First-principles data

crystal  space group  system  method  remark  result
tantalum heminitride  P-31m  interstitial molybdenum  optB86b-vdW on r2SCAN geometries  not checked against measurements  Mo defect formation energy (reference: elemental bulk Mo) 7.00 eV
Ga-Zn-O in the amorphous phase (Ga:Zn at. ratio 5:1)  -  Ga atom (bonded to 5 O at 1.89 to 2.18 Å), no defects, quench #5  LAK on r2SCAN geometries  such values missed their lab check; a learned potential made the glass  ⁷¹Ga quadrupole coupling C_Q (eQV_zz/h) 12.7 MHz
near-interfacial Ti atom occupying one Si site in a stack of SiO<sub>2</sub> on the polar planes of 4H-SiC  -  1.3 Å into the 4H-SiC from interface 2, the C face, (000-1), of 4H-SiC against SiO2, at a site bonded to 4 C, Fermi level at the VBM of 4H-SiC, against hcp Ti and Si  HISS  one site in one model; includes a wider rearrangement of the stack; a hybrid's energy for a metal is a doubtful reference; not checked against measurements  defect formation energy E<sub>f</sub> for q = +2 1.85 eV
aqueous conversion of [Bi(CH3N5)(OH)2(H2O)3]⁺ (distorted octahedral, singlet, ligand bound by 1 ring N, protonated at ring N) to [Bi(CH3N5)(OH)2(H2O)2]⁺ (square pyramidal, singlet, ligand bound by 1 ring N, protonated at ring N)  -  balanced by liquid water; ligand, in any protonation state: 5-aminotetrazolate  r2SCAN-D4/SMD//B3LYP-D4 with no outer waters  not checked against measurements  change in standard Gibbs free energy at 25 °C -11.5 kJ mol⁻¹
gallium mononitride  -  boron-calcium pair (B<sub>Ga</sub>–Ca<sub>Ga</sub>), charge 0, spin 1/2, about Cs symmetry, nucleus: Ga with 4 N at 1.92 to 2.02 Å, 5.25 Å from the atom with the most spin, mean of 2 alike  PBEsol on HSE06 geometries  -  ⁶⁹Ga quadrupole coupling constant 17.1 MHz; integrated spin magnetization in the atom's Voronoi volume 0.000 electrons
cubic BN (F-43m) containing 1.3×10²¹ cm⁻³ substitutional Si on B sites (1.56% site fraction)  -  neutral dopants arranged periodically, fixed undoped r2SCAN cell, without spin-orbit interaction  r2SCAN  not checked against measurements  ε<sub>F</sub> − ε<sub>c</sub> 0.471 eV
(101) surface of α-cristobalite SiO<sub>2</sub> with 4.9 Q³ silanols/nm²  -  band of the Si-O stretch of OH bonded to Si (mixed with the bend of OH bonded to Si; motion of the slab's own bonds; 8 modes per cell) at the reacting site after the step O-MoOCl3* + H2O → O-MoOCl2(OH)* + HCl (earlier: MoOCl4 binds at O-H and loses Cl as HCl), simulation cell of 1.6 nm²  r2SCAN+rVV10  the product may have lower forms  average length of the stretching bonds 1.631 Å; bond-parallel Cartesian force constant k<sub>∥</sub> between the two bonded atoms 25.8 eV/Å²; portion of the band attributable to the stated motion 55 %
amorphous Ta<sub>2</sub>O<sub>5</sub> with a surface OH density of 4.7 nm⁻²  -  O atom (bonded to Mo) of intact adsorbed MoO2Cl2, at a coverage of 0.79/nm²  r2SCAN on r2SCAN+rVV10 geometries  one small patch, and a learned potential made the glass; the surface is metastable, as it has a lower form  Bader charge on O in the ground state -0.70 e; Bader charge of O with the core hole (hole charge included) -0.47 e; Bader electron gain ΔN of the adsorbate in response to core ionization (overestimates the transferred charge) 0.32
h-BN  P63/mmc  C on B's site next to C on B's site, at the measured lattice, charge +1, spin 1/2, about C2v symmetry, nucleus: N with 1 C at 1.39 Å and 2 B at 1.46 to 1.47 Å, 1.39 Å from the atom with the most spin, mean of 2 alike  HSE06  -  isotropic ¹⁴N hfcc -0.98 MHz; axial part b of the ¹⁴N hyperfine interaction (A∥ = a<sub>iso</sub> + 2b) 3.36 MHz; ¹⁴N NQCC 2.52 MHz; η<sub>EFG</sub> 0.33; integrated spin magnetization in the atom's Voronoi volume 0.056 electrons; p-orbital spin population in the atom's PAW sphere 0.030 electrons
amorphous SiBCN containing 8 atomic percent hydrogen (modeled as Si<sub>28</sub>B<sub>24</sub>N<sub>54</sub>C<sub>8</sub>H<sub>10</sub>)  -  reaction Si-N + HBr → Si-Br + H-N of one molecule with one Si-N bond, at one 1.77 Å bond picked for a low transition state and for a low product, with the attacked Si bonded to 3 N and 1 C, and the leaving N to 1 H, 1 B and 1 Si at angles of 108° and 146° to the bond  r2SCAN+rVV10  the glass is a bond-switching model; other bonds change too; this glass's gap and easiest reactions may be those of defects; the molecule splits at another bond first  reaction-energy zero-point correction ΔZPE (free gas and pristine glass as reference) 0.23 eV
the gas-phase ligand exchange Rh(acac)(cod) + SiCl4 → Rh(cod)Cl + SiCl3OC(CH3)(CHC(CH3)(O))  -  acac: acetylacetonate, cod: 1,5-cyclooctadiene  PW6B95-D3(BJ)//ωB97X-D3(BJ)  not checked against measurements  enthalpy of the singlet transition state for step 1 of 2 relative to the separated reactants at 298 K 40.2 kJ mol⁻¹
AlN in the NaCl (B1) structure containing 25% beryllium and 25% silicon on the metal sites  -  zero external stress, random alloy modelled by one Al<sub>24</sub>Be<sub>12</sub>Si<sub>12</sub>N<sub>48</sub> SQS  HSE06 on r2SCAN+rVV10 geometries  the same calculation in r2SCAN+rVV10 missed its lab check  energy difference from the wurtzite phase, E − E<sub>wurtzite</sub> 533.6 meV per formula unit
monoclinic hafnium dioxide  -  aluminum-lanthanum pair (Al<sub>Hf</sub>–La<sub>Hf</sub>), charge -2, atom: Hf with 7 O at 2.06 to 2.30 Å, 3.3 Å from the defect  HSE06 ΔSCF on r2SCAN geometries  such values missed their lab check, which had only other elements; the frozen core may make Hf's shifts 10 to 20% too large  E<sub>B</sub>(Hf 4f) − E<sub>B</sub>(Hf 4f, perfect crystal) -0.74 eV
surface reaction Al(CH<sub>3</sub>)<sub>3</sub>(ads) → Al(CH<sub>3</sub>)<sub>2</sub>(ads) + CH<sub>3</sub>(ads) on (CH<sub>3</sub>)<sub>3</sub>CN-covered Mo(110) (2.9 (CH<sub>3</sub>)<sub>3</sub>CN per nm²)  -  A = 1.75 nm²  harmonic transition-state theory on optB88-vdW//rev-vdW-DF2  the same calculation in rev-vdW-DF2 missed its lab check on clean surfaces' barriers; an adsorbed state may be short-lived; may be too fast, as any rise to the separated fragments isn't counted  log10 k<sub>fwd</sub> (s⁻¹) at 200 °C 11.2; log10 k<sub>fwd</sub> (s⁻¹) at 300 °C 11.4; log10 k<sub>fwd</sub> (s⁻¹) at 400 °C 11.6
an extra Y atom in organosilicate glass (SiCOH) with CH2 as a quarter of its bridges  -  charge +1, mean over cells' lowest sites  r2SCAN  the glass is a bond-switching model  q<sub>Bader</sub>(Y) 2.16 e; total spin moment M<sub>tot</sub> 0.0 Bohr magnetons
a-Ti<sub>45</sub>N<sub>30</sub>O<sub>25</sub>  -  melt-quench model  PBEsol  a learned potential made the glass  representative O-to-nearest-O distance 2.58 Å; typical interatomic distance from oxygen to the closest nitrogen 2.66 Å; typical interatomic distance from oxygen to the closest titanium 1.95 Å; representative N-to-nearest-N distance 2.76 Å; typical interatomic distance from nitrogen to the closest titanium 1.96 Å; representative Ti-to-nearest-Ti distance 2.77 Å
MgO  Fm-3m  Zn on Mg's site, charge +1, spin 1/2, about D2h symmetry, nucleus: Mg with 6 O at 2.06 to 2.23 Å, 2.23 Å from the atom with the most spin, mean of 2 alike  DD-PBE0 on HSE06 geometries  -  magnesium-25 quadrupole coupling constant eQV_zz/h 5.40 MHz; integrated spin magnetization in the atom's Voronoi volume 0.003 electrons
HfZrO4  P-1  As on O's site, an ordered alloy, on the 2i site with 1 Hf + 2 Zr + 1 O neighbours at a mean 2.20 Å  r2SCAN  -  nearest-neighbor As-O distance (charge state +7) 1.77 Å; magnitude of the As displacement from its lattice site for defect charge +7 2.57 Å; magnitude of the As displacement from its lattice site for defect charge +3 1.87 Å
4H-carborundum  P6<sub>3</sub>mc  beryllium-fluorine pair (Be<sub>Si</sub>–F<sub>C</sub>), 4H polytype, charge 0, spin 1/2, on the hexagonal site of Si and the quasi-cubic site of C, about C1 symmetry, nucleus: Si with 4 C at 1.88 to 1.89 Å, 2.91 Å from the atom with the most spin  r2SCAN on HSE06 geometries  this charge is never the stable one  integrated spin magnetization in the atom's Voronoi volume 0.023 electrons
the reaction (Cp)* → cyclo[CCHCHCHCH]* + H* on Mo/N-terminated β-Mo2N(001)  -  -  r2SCAN+rVV10//rev-vdW-DF2  the same calculation in rev-vdW-DF2 missed its lab check  E<sub>a</sub> from the adsorbed reactant 0.64 eV
elemental silicon  -  selenium-hydrogen pair (Se<sub>Si</sub>–H<sub>i</sub>), charge 0, spin 1/2, about C3v symmetry, nucleus: Si with 4 Si at 2.35 to 2.36 Å, 5.84 Å from the atom with the most spin, mean of 3 alike  r2SCAN on HSE06 geometries  the cell is far too small for this state; the isotropic part lacks core polarization  ²⁹Si a<sub>iso</sub> -18.2 MHz; anisotropic part b of the silicon-29 hyperfine interaction (where A∥ = a + 2b) -0.39 MHz
cation-codoped polar orthorhombic ZrO<sub>2</sub> containing Sr (6.25% of cation sites) and W (6.25% of cation sites)  -  zero external stress, random alloy modelled by one Zr<sub>28</sub>Sr<sub>2</sub>W<sub>2</sub>O<sub>64</sub> SQS  r2SCAN+rVV10  -  density 6.218 g/cm³; effective polar phonon frequency 282 1/cm
reaction CH<sub>3</sub>CH(CH<sub>3</sub>)OH* → CH<sub>3</sub>CH(CH<sub>3</sub>)O* + H* on Ru(0001) precovered with 1.3 DMBD per nm²  -  1.59 nm² cell, dmbd: 2,3-dimethylbutadiene  harmonic transition-state theory on RPBE//rev-vdW-DF2  may be too fast, as any rise to the separated fragments isn't counted; the reactant is unbound in this method, so this means little  log10 k<sub>fwd</sub> (s⁻¹) at 200 °C 7.8; log10 k<sub>fwd</sub> (s⁻¹) at 300 °C 8.7; log10 k<sub>fwd</sub> (s⁻¹) at 400 °C 9.4
Cl occupying the oxygen site in amorphous 1:1:2 In-Ga-Zn oxide  -  O site, original bond lengths 1.90 Å (Ga), 2.08 Å (Zn), 2.09 Å (In), 2.25 Å (Zn)  DD-PBE0  a learned potential made the glass; not checked against measurements; one site in one model; one of its charges may have a lower form; a lower form exists; includes a lasting rearrangement of the glass  (1+/1-) thermodynamic transition level below the conduction band edge -0.17 eV
the gas-phase oxidative addition Rh(C2H4)2(acac) + SiH2Cl2 → Rh(SiH2Cl)(C2H4)2(acac)Cl  -  acac: acetylacetonate  ωB97M-V//ωB97X-D3(BJ)  this method missed its lab check on transition metals' reaction enthalpies  H(products) − H(reactants) at 298 K 11.3 kJ mol⁻¹; reaction free energy ΔG at 100 °C and 1 bar 71.5 kJ mol⁻¹; reaction free energy ΔG at 200 °C and 1 bar 88.1 kJ mol⁻¹; reaction free energy ΔG at 300 °C and 1 bar 104.5 kJ mol⁻¹; reaction free energy ΔG at 400 °C and 1 bar 120.8 kJ mol⁻¹
Hf(NH<sub>2</sub>)F adsorbate on the Hf/N-terminated HfN(100) facet  -  -  optB88-vdW//rev-vdW-DF2  the same calculation in rev-vdW-DF2 missed its lab check  formation energy referenced to solid Hf and gas-phase HF, NH<sub>3</sub> and H<sub>2</sub> -3.59 eV
amorphous La<sub>2</sub>O<sub>3</sub> film on amorphous HfO<sub>2</sub>  -  O atom (bonded to 3 La at 2.31 to 2.36 Å; 3.9 Å from the defect's centre; 6.3 Å into the amorphous La2O3 from the interface) at an O vacancy (charge +2; 3.5 Å into the amorphous La2O3 from the interface) in a stack  HSE06 ΔSCF  atoms' shifts narrowly missed their lab check; one small model of the interface; includes a wider rearrangement of the stack  ΔE<sub>B</sub>(O 1s) relative to the same atom in the defect-free system 0.29 eV
parallel GaSe bilayer at 50% of the interlayer displacement from AbbA BccB to AbbA CaaC stacking  -  under +2% biaxial strain, stacking listed bottom to top, anions in uppercase  rev-vdW-DF2 in Quantum ESPRESSO on VASP's geometries  not checked against measurements; sensitive to the choice of valence shells  ΔE<sub>stack</sub> w.r.t. AbbA BccB 14.53 meV per unit cell
Ca adatom on free-standing O-doped 1H-TaS<sub>2</sub> monolayer (one upper-face S replaced by O)  -  -  RPBE on rev-vdW-DF2 geometries  the same calculation in r2SCAN+rVV10 missed its lab check  E<sub>b</sub> at the lowest-energy site, relative to the free atom (positive = bound) 4.66 eV; transition-state energy for penetration relative to the free atom 0.52 eV; energy of the lowest-energy site referenced to the adatom on the pristine sheet -0.48 eV; transition-state energy for passing through the sheet, relative to an adatom on the pristine sheet 4.70 eV
intermetallic ScAl  Pm-3m  vacancy-mediated nickel diffusion, replacing scandium, with a scandium-site vacancy as its partner  r2SCAN  -  q<sub>Bader</sub>(Ni) at the transition state -1.68 e; m_Ni at the TS 0 Bohr magnetons; relaxation volume ΔV<sub>rel</sub> at the transition state -12.7 Å3; closest Ni-Al contact in the saddle-point configuration 2.53 Å; closest Ni-Sc contact in the saddle-point configuration 2.98 Å
gaseous SnF(OH)2  -  name: fluorodihydroxotin  binary-encounter-Bethe (BEB) theory on G0W0 levels//ωB97X-D3(BJ)  this method missed its lab check  maximum total electron ionization cross section σ<sub>max</sub> 8.73 Å²
an O vacancy near the interface of HfO2/SiO2 on Si(001) (model 2)  -  2.0 Å into the amorphous HfO2 from interface 3, the second interface of SiO2 with HfO2, at a site bonded to 3 Hf  HISS  one site in one model; a metastable level in HSE06; a nearby site is lower; a lower state of another sort isn't counted; the same calculation in HSE06 missed its lab check  trap energy E<sub>T</sub> − E<sub>V</sub> for the +1/0 transition, referenced to the Si valence band 0.89 eV